amorphous InGaZnO_x (In/Ga/Zn molar ratio 1/4/1), O atom (bonded to 1 In and 2 Ga; 3.32 Å from the defect) at interstitial H (charge -1; as a hydroxyl; nearest metals Ga at 2.2 Å, Ga at 2.7 Å, Ga at 2.7 Å, Ga at 2.8 Å and In at 3.0 Å) by r2SCAN (remark: such values missed their lab check; a learned potential made the glass; metals trap two of the electrons, and in HSE06 such forms are almost never as stable as charge +1; includes a lasting rearrangement of the glass) → quadrupole coupling C_Q of ¹⁷O 4.97 MHz, field-gradient asymmetry η 0.72
otherwise H-covered Si(110), band of the umbrella of GeH3 bonded to Ge (mixed with the umbrella of GeH3 bonded to Si; one mode per cell) at the reacting site after the step Ge2H6(g) → GeH3* + GeH3* (at two bonded surface atoms (bare Si and bare Ge)), 1.3 nm² cell by r2SCAN+rVV10 (remark: the product may have lower forms) → harmonic wavenumber 768 cm-1, harmonic wavenumber with D in place of H 551 cm-1
CuI(110), reaction Cu(CH3)* → Cu vacancy + Cu(CH3)(g) at a top Cu atom (originally bonded to 3 I), 1.52 nm² cell by HSE06-D3(BJ)//r2SCAN+rVV10 (remark: not checked against measurements; includes a rearrangement of the surface; the vacancy's form may be peculiar to r2SCAN+rVV10) → desorption energy of the etch product 2.53 eV
Ga1 In1 O4 Zn1 (P2/m), fluorine interstitial neighboring a tungsten-on-indium substitution (F(i)–W(In)), cation-ordered model, 6-fold O-coordinated In site, mean neighbour distance 2.19 Å, spin moment 0 μB at charge +2 and 1 μB at charge +1, higher-energy local minimum at charge +1 by HSE06 + one-dimensional multiphonon theory (remark: near or past the s-wave limit, so it only shows fast capture; such values missed their lab check badly, and real capture can be far faster) → direct multiphonon capture cross-section at 150 K (electron capture at charge +2) 5.7e-14 cm²
otherwise bare β2(2×4)-reconstructed GaAs(001) surface, reaction Al(CH3)2* → AlCH3* + CH3* (decomposition of an adsorbed fragment; the group's CH3 moves to a surface Ga atom that is two bonds from its site, and its Al atom bonds to a surface As atom that is bonded to its site) at a threefold atom at the trench's edge and the dimer atom that it bears (Ga-CH3 and As-Al(CH3)2), 2.55 nm² slab cell by RPBE//r2SCAN+rVV10 (remark: not checked against measurements; the surface rearranged as it relaxed) → reaction energy 0.57 eV
H2O + Sc(OH)2(NHScF(OH)(H2O))(H2O) → Sc(OH)2(NH2)(H2O) + ScF(OH)2(H2O) in aqueous solution, 1 M in pure H2O, no dissociation, no explicit solvent waters by LC-ωPBE-D3(BJ)/SMD//B3LYP-D4 (remark: checked against only a few measurements) → Gibbs energy of reaction at 25 °C -46.0 kJ/mol
wurtzite AlN, zirconium-on-aluminum substitution (Zr(Al)), charge 0, spin 1/2, about Cs symmetry, nucleus: Zr with 5 N at 2.06 to 2.74 Å, part of the defect and with the most spin by HSE06 (remark: hardly checked against measurements for such a metal; the orbital term is left out, and may be large; the isotropic part lacks core polarization) → axial ⁹¹Zr hyperfine coupling b (A∥ = a + 2b) 18.7 MHz
a Ge dangling bond (backed by three Ge) near the interface of GeO2 on Ge(001), 1.5 Å into the Ge from interface 2, total charge 0, reaction: Ge-H + H′2 → Ge-H′ + HH′ by HSE06 (remark: one path at one site in one model; not checked against measurements) → reaction energy (final less initial state) 0.01 eV
OH/H-terminated Ge(100)-(2×1) (one of each per dimer, all OH on the same side of the dimer row), surface O atom (bonded to Ge, and to Mg of the adsorbate; level with the adsorbate-free surface's top heavy atom) beside the adsorbed product of the step O-H* + MgCp2 → O-Mg(C5H5)* + CpH, surface coverage 0.78 nm⁻² by r2SCAN on r2SCAN+rVV10 geometries (remark: the product may have lower forms) → Bader charge of O (ground state) -1.34 e, Bader charge of O (with the core hole, counting its charge) -0.80 e
trivalent Si (one dangling bond, neighbors Ge, O and Si) near the interface between SiO2 and (001)-oriented Si0.5Ge0.5 epitaxially strained to Si, 0.7 Å into the Si0.5Ge0.5 from interface 2, total charge 0, reaction: Si• + HF → Si-F + H by r2SCAN (remark: one path at one site in one model; the released atom ends up bonded, not free; an end point may not be fully relaxed; more than one step, with one saddle converged; the path dips below its start; the path dips below its end; only H's modes are counted, with one too many at the saddle; not checked against measurements) → zero-point correction to the forward barrier (with hydrogen) -0.039 eV, zero-point correction to the forward barrier (with deuterium) -0.028 eV, zero-point correction to the reverse barrier (with hydrogen) 0.063 eV, zero-point correction to the reverse barrier (with deuterium) 0.044 eV, zero-point correction to the reaction energy (with hydrogen) -0.101 eV, zero-point correction to the reaction energy (with deuterium) -0.072 eV
the reaction AlH(iPr-amd)* → Al(iPr-amd)* + H* on Al-terminated NiAl(100), iPr-amd: N,N'-diisopropylacetamidinate by RPBE//rev-vdW-DF2 → activation barrier from the adsorbed reactant 1.04 eV
the reaction MoCp(CO)2(NO)* + O* → MoCp(CO)(NO)* + CO2* on Mo(321) precovered with 10.8 O per nm², 1.67 nm² cell by harmonic transition-state theory on optB88-vdW//rev-vdW-DF2 (remark: the same calculation in rev-vdW-DF2 missed its lab check on clean surfaces' barriers; the barrier may be too high, as the path starts above the reactants' lowest state; the layer rearranges into a higher form than its reference, and a lower one may exist; may be too fast, as any rise to the separated fragments isn't counted) → log10 of the forward rate constant in s⁻¹ (200 °C, per site at unit coverages) -18.6, log10 of the forward rate constant in s⁻¹ (300 °C, per site at unit coverages) -13.1, log10 of the forward rate constant in s⁻¹ (400 °C, per site at unit coverages) -9.2